Simulation summary

| crystal | method | remark | result |
|---|---|---|---|
| Si diffusion in bulk fcc Al | DFT-r2SCAN | this method missed its lab check | energy penalty for substitutional occupancy by Si relative to its most stable state there 0.00 eV; energy of the Si_Al–v_Al pair above the most favourable Si configuration there 0.66 eV |
| Si diffusion along the Σ5 (210)[001] symmetric tilt grain boundary in fcc Cu | DFT-PBEsol | the same calculation in r2SCAN missed its lab check | energy penalty for substitutional occupancy by Si relative to its most stable state there 0.00 eV; energy of the Si_Cu–v_Cu pair above the most favourable Si configuration there 0.39 eV; energy difference between the Si interstitial or interstitialcy and the most stable state of Si there 0.21 eV |